With PET-MAD-S 1.6 (machine-learned potential), we obtain for Ra2Mg4Se3S3 (No. 5) an arithmetic mean of the Voigt and Reuss shear moduli of 29.03 GPa, a Young's modulus (Voigt–Reuss–Hill average) of 72.92 GPa, a highest Γ-point phonon frequency of the simulation cell of 318.1 1/cm, a mixing enthalpy with respect to Immm RaMg2S3 and Immm RaMg2Se3 of 3.435 meV/atom, a Poisson's ratio from the Hill-averaged bulk and shear moduli of 0.256 and a longitudinal wave speed c_L in a polycrystal of 4.325 km/s. With r2SCAN meta-GGA, we obtain for HfGe5N8 (F-43m) a formation energy from the elements of -0.25 eV/atom. Calculations on CdHgZn2S4 (No. 160) (ε = -4.5% along [11-20], all other strain components zero) with GGA-PBEsol (remark: without LO-TO splitting) yield a top zone-centre optical mode of 352 1/cm. Calculations on GaAl2P2As (I-4m2) (+4.5% uniaxial strain along [110]) with PBEsol+D3 yield a volume of 21.3 A^3/atom. With PBEsol+DMFT, we obtain for Ca2La2Ru (No. 123) a largest long-lived d-shell local moment in the paramagnetic state of 0.033 μ_B, a maximum equal-time d-shell moment of 1.404 μ_B and a mass enhancement m*/m of 1.020. Calculations on PTaO4 (No. 8) with DD-PBE0 yield a computed minimum vertical band gap of 4.025 eV. Calculations on NiSi2 (No. 225) ([110] axis strained uniaxially by +3%) with optB88-vdW yield an electronic density of states near the Fermi level (within about 0.2 eV) of 0.313 states/eV per atom, a mean carrier speed at the Fermi energy of 6.896 10⁵ m/s, a strain energy of 3.993 meV/atom and a uniaxial stress (+ tensile, − compressive) of 3.191 GPa. With PET-OMat-S (machine-learned potential), we obtain for Sc4PAsBi2 (P2/m) a formation energy from the elements of -1.02 eV/atom. Calculations on Sc3Mo (No. 71) with r2SCAN meta-GGA (remark: without LO-TO splitting) yield a top zone-centre optical mode of 250 1/cm. With r2SCAN meta-GGA, we obtain for AcScTeO6 (No. 149) ([0001] axis strained uniaxially by -1%) a lowest q = 0 optical phonon frequency ν_opt (minus sign if imaginary) of 89.88 1/cm. Calculations on Zr2RuIn (No. 123) with HSE06 hybrid DFT yield an electronic density of states near the Fermi level (within about 0.2 eV) of 0.622 states/eV per atom and a mean carrier speed at the Fermi energy of 3.304 10⁵ m/s. With r2SCAN meta-GGA, we obtain for LaRu (No. 194) a mean carrier speed at the Fermi energy of 6.292 10⁵ m/s, a Drude plasma energy ħω_p averaged over directions of 5.047 eV, an intraband plasma frequency ω_p (E ∥ ab) of 3.154 eV, a Drude plasma frequency for light polarized along c of 7.517 eV, a ρ_0λ averaged over transport directions of 15.53 10⁻¹⁶ Ω m² and a basal-plane ρλ of 30.59 10⁻¹⁶ Ω m². Calculations on Si4As7N (No. 146) with r2SCAN meta-GGA yield a formation energy from the elements of 0.13 eV/atom. Calculations on NbSi3C4 (R3m) with GGA-PBEsol yield a formation energy from the elements of -0.04 eV/atom. With HSE06 hybrid DFT, we obtain for LaSc5O9 (No. 8) (ε = -2.4% along [010], all other strain components zero) a computed band-gap energy of 4.65 eV. With HSE06 hybrid DFT, we obtain for Nb2Mo3Si (No. 65) a longitudinal wave speed c_L in a polycrystal of 6.304 km/s, a transverse sound velocity v_t of the polycrystalline aggregate of 3.160 km/s and a Debye temperature derived from elastic moduli of 421.9 K.